{"formula": "amorphous In-Ga-Zn oxide (In:Ga:Zn = 1:3:2)", "case": "Ga atom (bonded to 4 O; 3.49 Å from the defect) at an O vacancy holding one H (charge -1; as H on metal; the missing O was bonded to 2 Ga and 1 Zn; nearest metals Ga at 1.5 Å, Ga at 1.7 Å, Zn at 2.3 Å, Ga at 3.2 Å and Ga at 3.3 Å)", "xc": "r²SCAN", "remark": "not checked against measurements; a learned potential made the glass; metals trap two of the electrons, and in HSE06 such forms are almost never as stable as charge +1; without the cell's charged background, about 0.2 eV higher per unit of positive charge; with the core hole its sign may differ", "Ga 1s binding energy shift in the initial-state approximation, relative to the Ga mean in the pristine film [eV]": 0.14, "ΔEB(Ga 1s, initial state) with respect to the same site in the defect-free cell [eV]": 0.01}
{"formula": "Ga-Zn-O in the amorphous phase (Ga:Zn at. ratio 1:2)", "case": "O atom (bonded to 4 Zn; 2.55 Å from the defect) at an O vacancy holding two H (charge 0; as two H on metals; the missing O was bonded to 4 Zn; nearest metals Zn at 1.6 Å, Zn at 1.8 Å, Zn at 2.3 Å, Zn at 2.6 Å and Zn at 3.4 Å)", "xc": "LAK on r²SCAN geometries", "remark": "such values missed their lab check; a learned potential made the glass", "¹⁷O C_Q [MHz]": -2.82}
{"formula": "Pca2₁ HfO₂ with 6.25% Ba on cation sites, compensated by vacancies on 3.12% of O sites", "case": "clamped to the polar phase's (111) plane at 0% biaxial strain, in its own lowest orientation, one quasi-random Hf30Ba2O62 cell", "xc": "HSE06 on r²SCAN+rVV10 geometries", "remark": "not checked against measurements", "highest occupied level relative to that of the polar Pca2_1 film, aligned at the anions [eV]": 0.00, "ΔEC relative to the polar Pca21 film (aligned at the anions) [eV]": 0.00}
{"formula": "NbAl₃", "sg": "I4/mmm, no. 139", "case": "D022 structure, in uniaxial strain normal to (110), lateral lattice held", "xc": "RPBE", "tensile Cauchy stress σ at a strain of 1.2% [GPa]": 3.35, "tensile Cauchy stress σ at a strain of 3% [GPa]": 7.72, "tensile Cauchy stress σ at a strain of 6% [GPa]": 13.5, "tensile Cauchy stress σ at a strain of 9% [GPa]": 17.7, "tensile Cauchy stress σ at a strain of 12% [GPa]": 20.7, "tensile Cauchy stress σ at a strain of 15% [GPa]": 22.7}
{"formula": "bare RuAl(110)", "case": "C atom (bonded to 3 H and C; one of 4 alike) of intact adsorbed SiH3(NiPr2), coverage 1.00 per nm²", "xc": "PBEsol ΔSCF on r²SCAN+rVV10 geometries", "remark": "not checked against measurements; at best metastable, as a reacted form is lower; the hole is probably overscreened in this small cell", "C 1s binding energy shift with respect to C bound to 3 H and another C in gaseous SiH₃(NiPr₂) (adsorbate-free surface's work function added) [eV]": -0.72}
{"formula": "m-ZrO₂", "case": "substitutional Ir on the Zr site (Ir_Zr), net spin 3 μB at charge +2 and 2 μB at charge +1", "xc": "HISS + one-dimensional multiphonon theory with HSE06 coupling", "remark": "the spin is unsure; the host also self-traps holes; such values missed their lab check badly, and real capture can be far faster", "hole capture cross section by direct multiphonon emission at 300 K for the defect in charge state +1 [cm²]": 1e-19}
{"formula": "single In atom adsorbed on Nb(110)", "xc": "GGA-PBEsol", "remark": "the same calculation in r2SCAN+rVV10 missed its lab check on metal adatoms", "energy change on adsorbing an isolated atom on the surface (negative if bound) [eV]": -3.014}
{"formula": "bare Ru(0001)", "case": "ordered monolayer of the alcohol C10H5F17O (R-OH → RO* + ½ H2, R = 1H,1H,2H,2H-perfluorodecyl), 2.27 molecules per nm², 1 per cell", "xc": "rev-vdW-DF2", "remark": "not checked against measurements", "per-molecule reaction energy ΔEr (from the uncoated surface and gaseous reactant, ΔEr < 0 favorable) [eV]": -1.32, "grafting energy per unit area from the vapour onto the ungrafted surface (negative = favourable) [eV/nm²]": -3.0, "Φ_bare [eV]": 5.34}